When an O atom (bonded to 2 In and 2 Zn; 2.74 Å from the defect) at an O vacancy (charge +2; the missing O was bonded to 2 In and 1 Zn; nearest metals In at 2.2 Å, Zn at 2.4 Å, In at 2.4 Å, In at 3.1 Å and Zn at 3.2 Å) in amorphous 2:1:1 indium-gallium-zinc oxide is calculated with LAK on r²SCAN geometries (remark: such values missed their lab check; a learned potential made the glass), the NQCC C_Q for ¹⁷O is -2.85 MHz.

When Y_Hf–V_O pair at the 180° (010) DW in polar o-phase HfO2 (Pca2_1) (with the tetragonal pattern reversed and the polar layers in register, which is locally Pbca, charge +1, defect at (0, 0, 0) and (-0.25, -0.25, -0.25) of the non-polar parent's cell, 3-fold O site, one defect per 53 Å² of wall, wall moving with oxygen crossing the cation plane) is calculated with LDA on r²SCAN+rVV10 geometries (remark: not checked against measurements), the activation energy for motion of an equal area of pristine domain wall is 0.840 eV.

When the gas-phase dissociation RhH(PF3)4⁺ → RhH(PF3)3 + PF3⁺ is calculated with ωB97M-V//ωB97X-D3(BJ) (remark: not checked against measurements), the E_diss at 0 K is 4.40 eV.

We ran RPBE//rev-vdW-DF2 on the surface reaction between N(CH3)2* and HCOOH* giving HN(CH3)2* and HCOO* on molybdenum (110) and found that its E_a relative to separately adsorbed reactants is 0.60 eV.

We ran ωB97M-V/SMD//B3LYP-D4 on HF2⁻-induced Ge–O bond breaking in the oxidized-SiGe model compound GeF3-OSiH3 in water (3 further explicit waters, etchant at 1 mol/L, associative path) (remark: this method missed its lab check) and found that its reactant complex (RC) electronic energy relative to infinitely separated reactants is -24.3 kJ/mol, its ΔE_elec of the first intermediate (adduct) vs. separated reactants is -122.9 kJ/mol, its electronic energy of the second transition state relative to the separated reactants (Ge-F forms and H transfer) is -112.4 kJ/mol, its ΔE_elec of INT2 (adduct) vs. separated reactants is -169.6 kJ/mol, its TS3 electronic energy (H transfer, vs. free reactants) is -160.5 kJ/mol and its electronic energy of the third intermediate (an adduct) with respect to the isolated reactants is -164.0 kJ/mol.

We ran r²SCAN ΔSCF on r²SCAN+rVV10 geometries on a C atom (in C6H20HfN3O3Sn; bonded to 3 H and N; C-N 1.45 Å; one of 4 alike) of the adsorbed product of the step Sn-O-H* + Hf(NMe2)4 → Sn-O-Hf(NMe2)3* + HNMe2 (earlier: SnCl4 binds at O-H and loses Cl as HCl, then H2O replaces the grafted group's Cl with OH, releasing HCl (three times)) on SiO2(101) (α-cristobalite, single SiOH: 4.9 nm⁻²) (coverage 0.61 per nm²) (remark: not checked against measurements; the product may have lower forms) and found that its C 1s binding energy minus that of C bonded to 3 H and one N in Hf(NMe2)4 gas is 0.10 eV, its initial-state component of the C 1s XPS chemical shift with respect to C bonded to 3 H and N in gaseous tetrakis(dimethylamido)hafnium is 0.64 eV and its final-state relaxation part of the C 1s chemical shift relative to C bonded to 3 H and one N in an isolated Hf(NMe2)4 molecule is -0.54 eV.

When one Ne atom on free-standing monolayer h-BN with a four-atom hole (one N and its three neighbours) whose 6 rim atoms each carry one H is calculated with rev-vdW-DF2 on r²SCAN+rVV10 geometries (remark: r2SCAN+rVV10 missed its lab check on the few such cases measured; partly strain, at r2SCAN+rVV10's lattice constant), the relative energy of the membrane-crossing TS (free gas + sheet = 0) is 0.57 eV and the permeation barrier height E(TS) − E(physisorbed) is 0.61 eV.

We ran RPBE//rev-vdW-DF2 on Si-terminated HfSi(210) (unit cell with b < c < a) with an adsorbed layer of NH3 (1.07 nm² cell) (remark: not checked against measurements) and found that its average binding energy per adsorbate at 6.5 per nm², with negative meaning bound is -0.29 eV and its average binding energy per adsorbate at 7.5 per nm², with negative meaning bound is -0.19 eV.

When the reaction CH3CCH* → CH2CCH* + H* on Ru/Si-terminated CsCl-type RuSi(110) is calculated with r²SCAN+rVV10//rev-vdW-DF2 (remark: not checked against measurements), the reaction energy for separately adsorbed reactants and products is 0.40 eV.

We ran transition-state theory on optB88-vdW//r²SCAN+rVV10 on the reaction O-H* + HfI4 → O-HfI3* + HI on OH-terminated amorphous HfO2 (6.7 OH nm⁻²) (1.19 nm² cell, gas at 10 Pa) (remark: r2SCAN+rVV10 missed its lab check on sticking probabilities; one patch of a glass that a learned potential made; with estimated vibrations) and found that its activation energy of the reaction from the adsorbed state, from the local Arrhenius slope at 250 °C is 0.55 eV, its log10 k_fwd (k_fwd in s⁻¹, adsorbed reactant) at 250 °C is 7.2, its common logarithm of the rate coefficient for the reverse process (per second) at 250 °C is 9.4 and its base-10 logarithm of the reactive sticking coefficient, 250 °C is 0.0.

When an In atom (bonded to 5 O; 2.63 Å from the defect) at interstitial H (charge +1; as a hydroxyl; nearest metals In at 2.6 Å, In at 2.6 Å, In at 2.7 Å, Ga at 2.8 Å and In at 3.0 Å) in amorphous In-Ga-Zn oxide (In:Ga:Zn = 4:2:3) is calculated with r²SCAN (remark: such values missed their lab check, which had only other elements; a learned potential made the glass; the sign means little, as η is near 1), the nuclear quadrupole interaction constant C_Q(¹¹⁵In) is 233 MHz and the quadrupolar asymmetry is 0.94.

When beryllium substituting for silicon (Be_Si) in 3C-carborundum [No. 216] (charge -1, 1 unpaired electron) is calculated with r²SCAN, the radial distance R of the 3 nearest C atoms from Be is 1.83 angstrom, the Be–C bond-stretching force constant (3 nearest C neighbours) is 4.4 eV/Å², the separation between beryllium and its 4th closest neighboring carbon atom is 2.27 angstrom and the spring constant along the line from beryllium to the 4th closest carbon atom is -1.4 eV/Å².

When an In atom (with a share of the trapped electrons; neighbours O at 2.18, 2.27, 2.35 and 2.41 Å; nearest metal Zn at 2.74 Å; 1.62 Å from the defect) at an O vacancy (charge 0; the missing O was bonded to 1 In and 3 Zn; nearest metals In at 1.6 Å, Zn at 1.8 Å, Zn at 2.2 Å, Zn at 2.6 Å and In at 3.2 Å) in amorphous InGaZnO4 is calculated with r²SCAN (remark: a learned potential made the glass), the increase in s-electron count within the atomic sphere relative to the same atom without the defect is 0.19.

We ran scalar-relativistic LDA on an isolated neutral Na–Ru atom pair (lowest electronic state found, relative to the separate atoms) (remark: not checked against measurements) and found that its interaction energy at a separation of 0.5 Å is 948.8 eV, its interaction energy at a separation of 0.6 Å is 521.3 eV, its interaction energy at a separation of 0.7 Å is 308.2 eV, its interaction energy at a separation of 0.8 Å is 192.0 eV, its interaction energy at a separation of 0.9 Å is 123.3 eV and its interaction energy at a separation of 1 Å is 79.42 eV.

We ran transition-state theory on ωB97M-V//r²SCAN+rVV10 on the reaction Hf(NO3)4 → Hf(NO3)3* + NO3* on amorphous Al2O3 with 7.2 OH per nm² (1.11 nm² cell, gas at 10 Pa) (remark: r2SCAN+rVV10 missed its lab check on sticking probabilities; a lower path may exist; includes a surface proton's move; one patch of a glass that a learned potential made; other bonds change too; the slab has a lower form; with estimated vibrations) and found that its log10 k_fwd (k_fwd in s⁻¹, adsorbed reactant) at 250 °C is -4.0.

When the reaction CH* → C* + H* on Si-terminated tetragonal WSi2(112) is calculated with harmonic transition-state theory on r²SCAN+rVV10//rev-vdW-DF2 (remark: the same calculation in rev-vdW-DF2 missed its lab check on barriers; the surface itself rearranges), the log10 of the forward rate coefficient in s⁻¹ at 200 °C is -7.0, the log10 of the forward rate coefficient in s⁻¹ at 300 °C is -3.5, the log10 of the forward rate coefficient in s⁻¹ at 400 °C is -1.0 and the log10 k_b (s⁻¹ per site, unit coverages) at 300 °C is 3.4.